{"formula": "ScSe2", "sg": "C2/m", "xc": "r2SCAN", "bulk modulus [GPa]": 68}
{"formula": "FeNiCa2O6", "sg": "C2/m", "xc": "r2SCAN+U", "resistivity times mean free path along worst axis [×10⁻¹⁶ Ω m²]": 34.0, "spin polarisation of current [%]": 99}